Calculated properties

Calculations on rutile TiO2 with 2 Y_Ti and 1 V_O per 8-f.u. cell (lowest-energy config. found, fully strained (101) epi film on IrO2, SG P1, ideal rutile a, b, c axes) with r2SCAN+rVV10 (remark: not checked against measurements; the rutile cell is partly reconstructed; the film keeps a shear from its dopants' order) yield a lattice constant a of 4.662 Å, a lattice constant b of 4.482 Å and a lattice constant c of 3.218 Å.
With DFT (LDA), we obtain for layered hexagonal Al0.67Sc0.33N (layers constrained to be planar) co-doped with 8.33% Si on the cation sublattice and 8.33% C on the anion sublattice (fully relaxed, single Al28Sc16Si4C4N44 SQS) (remark: not checked against measurements) a lattice constant a of 3.394 Å and a lattice constant c of 4.266 Å.
With r2SCAN+rVV10, we obtain for Ca-Ge co-doped wurtzite GaN with 12.5% Ca and 12.5% Ge on the cation sites (fully relaxed, single Ga36Ca6Ge6N48 SQS) (remark: not checked against measurements) a lattice constant a of 3.246 Å and a lattice constant c of 5.241 Å.
With DFT (LDA), we obtain for rutile TiO2 with 1 La for Ti and 1 Cl for O in 16 formula units (lowest arrangement found, stress-free, space group P1, the ideal rutile cell's axes a ≤ b) (remark: not checked against measurements; the rutile cell can't hold a distortion that may lower it) a lattice constant a of 4.654 Å, a lattice constant b of 4.662 Å, a lattice constant c of 2.988 Å, a volume per formula unit of 32.35 Å³ and a largest deviation of a cell angle from 90° of 3.4 degrees.
Calculations on NaCl-type GaN with 25% Zn and 25% Ge substitution on the cation sublattice (fully relaxed, single Ga24Zn12Ge12N48 SQS) with DFT-PBEsol (remark: not checked against measurements) yield a lattice constant a of 4.237 Å.
With DFT-r2SCAN, we obtain for Ga-Y codoped zincblende AlN with 16.7% and 16.7% of the cations replaced, respectively (fully relaxed, single Al32Ga8Y8N48 SQS) (remark: not checked against measurements) a lattice constant a of 4.535 Å.
With DFT-PBEsol, we obtain for planar-constrained hexagonal h-Al0.75Sc0.25N with 4.17% of the cations replaced by Zn and 4.17% by Hf (fully relaxed, single Al32Sc12Hf2Zn2N48 SQS) (remark: not checked against measurements) a lattice constant a of 3.424 Å and a lattice constant c of 4.285 Å.
With DFT-r2SCAN, we obtain for Pca2₁ HfO2 with 6.25% Ba on cation sites, compensated by vacancies on 3.12% of O sites ((111) film, 0% biaxial strain, one Hf30Ba2O62 SQS) (remark: not checked against measurements) a lattice constant a of 5.296 Å, a lattice constant b of 5.028 Å and a lattice constant c of 5.119 Å.